Calculated properties

* Ag4CdHgBr8 (Amm2): DFT-HSE06 strong-absorption onset (α = 10 μm⁻¹) 3.796 eV, reflectance at 589 nm 12.06 %, refractive index at a wavelength of 589 nm 2.064, optical constant k at λ = 589 nm 0.000, refractive index at a wavelength of 193 nm 2.027, optical constant k at λ = 193 nm 0.486
* La2PbTiO6 (R3): DFT-PBEsol strong-absorption onset (α = 10 μm⁻¹) 2.593 eV, reflectance at 589 nm 22.22 %, refractive index at a wavelength of 589 nm 2.783, optical constant k at λ = 589 nm 0.000, refractive index at a wavelength of 193 nm 2.120, optical constant k at λ = 193 nm 1.387
* ScTiNO$_2$ (Imma): TASK strong-absorption onset (α = 10 μm⁻¹) 2.375 eV, reflectance at 589 nm 26.92 %, refractive index at a wavelength of 589 nm 3.121, optical constant k at λ = 589 nm 0.315, refractive index at a wavelength of 193 nm 2.119, optical constant k at λ = 193 nm 1.397
* SrN$_6$ (P2$_1$/m), +1.5% uniaxial strain along [100], other dimensions held: DFT-HSE06 strong-absorption onset (α = 10 μm⁻¹) 5.621 eV, reflectance at 589 nm 10.01 %, refractive index at a wavelength of 589 nm 1.926, optical constant k at λ = 589 nm 0.000, refractive index at a wavelength of 193 nm 3.201, optical constant k at λ = 193 nm 1.495
* silver aluminate (AgAlO$_2$) (P6$_3$/mmc): DFT-PBEsol strong-absorption onset (α = 10 μm⁻¹) 2.868 eV, reflectance at 589 nm 21.60 %, refractive index at a wavelength of 589 nm 2.737, optical constant k at λ = 589 nm 0.000, refractive index at a wavelength of 193 nm 0.928, optical constant k at λ = 193 nm 0.856
* RbMgBiCl$_6$ (P312), at 4.5 GPa: DFT-PBEsol strong-absorption onset (α = 10 μm⁻¹) 4.044 eV, reflectance at 589 nm 12.82 %, refractive index at a wavelength of 589 nm 2.115, optical constant k at λ = 589 nm 0.000, refractive index at a wavelength of 193 nm 1.447, optical constant k at λ = 193 nm 0.709
* Sr$_2$HfTiO$_6$ (P4/mmm), at 10 GPa: B1WC strong-absorption onset (α = 10 μm⁻¹) 4.618 eV, reflectance at 589 nm 13.02 %, refractive index at a wavelength of 589 nm 2.129, optical constant k at λ = 589 nm 0.000, refractive index at a wavelength of 193 nm 1.920, optical constant k at λ = 193 nm 0.653
* Bi$_2$AlS$_4$I (C2/m), +2% biaxial strain in the (001) plane: DFT-PBEsol strong-absorption onset (α = 10 μm⁻¹) 2.240 eV, reflectance at 589 nm 38.24 %, refractive index at a wavelength of 589 nm 4.218, optical constant k at λ = 589 nm 0.300, refractive index at a wavelength of 193 nm 1.548, optical constant k at λ = 193 nm 1.343
* Xe (P63/mmc): DFT (LDA) strong-absorption onset (α = 10 μm⁻¹) 6.819 eV, reflectance at 589 nm 7.704 %, refractive index at a wavelength of 589 nm 1.768, optical constant k at λ = 589 nm 0.000, refractive index at a wavelength of 193 nm 2.273, optical constant k at λ = 193 nm 0.112; vs experiment: Xe (solid, Fm-3m): refractive index 1.49 (40 K)
* Mg$_2$ZnCdO$_4$ (C2/m): DFT-PBEsol strong-absorption onset (α = 10 μm⁻¹) 3.340 eV, reflectance at 589 nm 14.44 %, refractive index at a wavelength of 589 nm 2.226, optical constant k at λ = 589 nm 0.007, refractive index at a wavelength of 193 nm 2.006, optical constant k at λ = 193 nm 0.735
* LaScAl$_2$O$_6$ (P$\bar{3}$m1), +1.5% uniaxial strain along [11-20]: DFT-r2SCAN strong-absorption onset (α = 10 μm⁻¹) 5.058 eV, reflectance at 589 nm 11.26 %, refractive index at a wavelength of 589 nm 2.010, optical constant k at λ = 589 nm 0.000, refractive index at a wavelength of 193 nm 2.247, optical constant k at λ = 193 nm 0.551
* HgBrI (Cmc2$_1$), at 2 GPa: r2SCAN+D3(BJ) strong-absorption onset (α = 10 μm⁻¹) 2.769 eV, reflectance at 589 nm 21.32 %, refractive index at a wavelength of 589 nm 2.715, optical constant k at λ = 589 nm 0.010, refractive index at a wavelength of 193 nm 1.719, optical constant k at λ = 193 nm 1.333
* SnGeO$_2$ (Pc): r2SCAN+rVV10 strong-absorption onset (α = 10 μm⁻¹) 3.190 eV, reflectance at 589 nm 21.05 %, refractive index at a wavelength of 589 nm 2.696, optical constant k at λ = 589 nm 0.000, refractive index at a wavelength of 193 nm 1.660, optical constant k at λ = 193 nm 1.290
* NaGaAsH (P6$_3$mc), on the lattice of NaGaPH: DSH strong-absorption onset (α = 10 μm⁻¹) 3.820 eV, reflectance at 589 nm 20.76 %, refractive index at a wavelength of 589 nm 2.674, optical constant k at λ = 589 nm 0.000, refractive index at a wavelength of 193 nm 1.970, optical constant k at λ = 193 nm 2.039
* SrCuSeF (P4/nmm), -0.75% biaxial strain in the (001) plane: DFT-r2SCAN strong-absorption onset (α = 10 μm⁻¹) 3.061 eV, reflectance at 589 nm 20.26 %, refractive index at a wavelength of 589 nm 2.634, optical constant k at λ = 589 nm 0.091, refractive index at a wavelength of 193 nm 2.695, optical constant k at λ = 193 nm 0.993
* Be$_2$Si$_2$PAs$_3$ (C2): DFT-r2SCAN strong-absorption onset (α = 10 μm⁻¹) 3.108 eV, reflectance at 589 nm 30.49 %, refractive index at a wavelength of 589 nm 3.466, optical constant k at λ = 589 nm 0.004, refractive index at a wavelength of 193 nm 1.799, optical constant k at λ = 193 nm 2.909
* Li$_2$AgF$_3$ (P$\bar{3}$m1): LAK (remark: doubtful: the cell isn't fully relaxed) strong-absorption onset (α = 10 μm⁻¹) 4.349 eV, reflectance at 589 nm 6.572 %, refractive index at a wavelength of 589 nm 1.690, optical constant k at λ = 589 nm 0.000, refractive index at a wavelength of 193 nm 1.569, optical constant k at λ = 193 nm 0.570
* Cs6BiSbSe6 (R3m): DFT-r2SCAN strong-absorption onset (α = 10 μm⁻¹) 2.770 eV, reflectance at 589 nm 17.51 %, refractive index at a wavelength of 589 nm 2.439, optical constant k at λ = 589 nm 0.003, refractive index at a wavelength of 193 nm 1.843, optical constant k at λ = 193 nm 1.329
* Na$_2$CAs$_2$ (I4/mmm): DFT-HSE06 strong-absorption onset (α = 10 μm⁻¹) 1.467 eV, reflectance at 589 nm 28.94 %, refractive index at a wavelength of 589 nm 2.511, optical constant k at λ = 589 nm 1.344, refractive index at a wavelength of 193 nm 1.953, optical constant k at λ = 193 nm 0.916
* Ag$_2$HgPbS$_2$Te$_2$ (Aem2), on the lattice of Ag2HgGeS2Te2: DFT-HSE06 strong-absorption onset (α = 10 μm⁻¹) 0.940 eV, reflectance at 589 nm 28.67 %, refractive index at a wavelength of 589 nm 2.559, optical constant k at λ = 589 nm 1.298, refractive index at a wavelength of 193 nm 1.885, optical constant k at λ = 193 nm 1.896
* Ba$_2$La$_2$O$_5$ (P2$_1$/c): SCAN strong-absorption onset (α = 10 μm⁻¹) 4.840 eV, reflectance at 589 nm 13.10 %, refractive index at a wavelength of 589 nm 2.135, optical constant k at λ = 589 nm 0.000, refractive index at a wavelength of 193 nm 2.471, optical constant k at λ = 193 nm 1.202
* InAl$_4$As$_4$Sb (I$\bar{4}$m2), at 8 GPa: DFT-HSE06 strong-absorption onset (α = 10 μm⁻¹) 3.282 eV, reflectance at 589 nm 27.65 %, refractive index at a wavelength of 589 nm 3.217, optical constant k at λ = 589 nm 0.032, refractive index at a wavelength of 193 nm 1.719
* La$_2$MoO$_6$ (I$\bar{4}$2m), at 12 GPa: DFT-r2SCAN strong-absorption onset (α = 10 μm⁻¹) 4.513 eV, reflectance at 589 nm 13.99 %, refractive index at a wavelength of 589 nm 2.195, optical constant k at λ = 589 nm 0.000, refractive index at a wavelength of 193 nm 2.801, optical constant k at λ = 193 nm 1.010
* InGaB$_2$N$_4$ (P3m1): DFT-HSE06 strong-absorption onset (α = 10 μm⁻¹) 4.173 eV, reflectance at 589 nm 17.17 %, refractive index at a wavelength of 589 nm 2.405, optical constant k at λ = 589 nm 0.140, refractive index at a wavelength of 193 nm 2.542, optical constant k at λ = 193 nm 0.520
* LaLu2TaO7 (Cmcm), +1.5% biaxial strain in the (001) plane: r2SCAN0 strong-absorption onset (α = 10 μm⁻¹) 6.866 eV, reflectance at 589 nm 10.56 %, refractive index at a wavelength of 589 nm 1.963, optical constant k at λ = 589 nm 0.000, refractive index at a wavelength of 193 nm 2.441, optical constant k at λ = 193 nm 0.006
* Te2O2SeS (Pm), +2% biaxial strain in the (001) plane, other dimensions held: r2SCAN+D3(BJ) strong-absorption onset (α = 10 μm⁻¹) 2.440 eV, reflectance at 589 nm 33.46 %, refractive index at a wavelength of 589 nm 3.733, optical constant k at λ = 589 nm 0.199, refractive index at a wavelength of 193 nm 1.072, optical constant k at λ = 193 nm 1.652
* ThTlLiSe$_3$ (Cmcm): DFT-PBEsol strong-absorption onset (α = 10 μm⁻¹) 2.658 eV, reflectance at 589 nm 29.96 %, refractive index at a wavelength of 589 nm 3.418, optical constant k at λ = 589 nm 0.005, refractive index at a wavelength of 193 nm 1.040, optical constant k at λ = 193 nm 1.750
* Hg$_3$BeS$_2$Se$_2$ (Cmm2): TM strong-absorption onset (α = 10 μm⁻¹) 1.928 eV, reflectance at 589 nm 34.00 %, refractive index at a wavelength of 589 nm 3.622, optical constant k at λ = 589 nm 0.767, refractive index at a wavelength of 193 nm 2.167, optical constant k at λ = 193 nm 1.456
* Ag$_3$Zn$_2$F$_7$ (I4/mmm), at 16 GPa: DFT-PBEsol strong-absorption onset (α = 10 μm⁻¹) 3.940 eV, reflectance at 589 nm 9.881 %, refractive index at a wavelength of 589 nm 1.914, optical constant k at λ = 589 nm 0.063, refractive index at a wavelength of 193 nm 1.758, optical constant k at λ = 193 nm 0.388
* cadmium metaniobate (CdNb$_2$O$_6$) (C2/m), -1.2% biaxial strain in the (001) plane: DFT-HSE06 strong-absorption onset (α = 10 μm⁻¹) 5.534 eV, reflectance at 589 nm 12.83 %, refractive index at a wavelength of 589 nm 2.116, optical constant k at λ = 589 nm 0.000, refractive index at a wavelength of 193 nm 2.909, optical constant k at λ = 193 nm 1.277
* Ba$_2$GeS$_3$ (C2/c), on the lattice of Sr2GeS3: DFT-r2SCAN strong-absorption onset (α = 10 μm⁻¹) 2.634 eV, reflectance at 589 nm 24.84 %, refractive index at a wavelength of 589 nm 2.987, optical constant k at λ = 589 nm 0.001, refractive index at a wavelength of 193 nm 1.678, optical constant k at λ = 193 nm 1.340
* Mg$_2$PbZnTe$_4$ (Pm): evGW0@r2SCAN strong-absorption onset (α = 10 μm⁻¹) 2.844 eV, reflectance at 589 nm 23.94 %, refractive index at a wavelength of 589 nm 2.916, optical constant k at λ = 589 nm 0.000, refractive index at a wavelength of 193 nm 1.939, optical constant k at λ = 193 nm 2.094